Calculated properties

## BaSrLaNbO6 (space group Cm)
HSE06 results
remark: doubtful: the cell and its end members may not have kept one structure
energy of mixing from Ba2LaNbO6 and Sr2LaNbO6 in the C2/m structure: 4.957 meV/atom